| Crystal | Theory | Remark | Result |
|---|---|---|---|
| monolayer HfSe2 on In(101) | r2SCAN+rVV10 with HSE06 band edges | this method failed a lab check: a barrier's change between two contacts, against spectra | electron barrier 0.182 eV; hole barrier 0.954 eV |
| orthorhombic YScO3(001) on top of cubic BAs(110) | r2SCAN+rVV10 with HSE06 band edges | - | valence offset (film less substrate) -4.70 eV; conduction offset (film less substrate) -0.152 eV |
| rhombohedral Bi2Te3(0001)/tetragonal BiOI(001) interface | r2SCAN+rVV10 | - | work of separation 0.234 J/m²; shortest distance across 3.93 Å; interface dipole 0.0644 eV |
| cubic InSb(100) on top of monoclinic TaON(11-1) | r2SCAN+rVV10 with HSE06 band edges | - | valence offset (film less substrate) 3.04 eV; conduction offset (film less substrate) 0.0501 eV |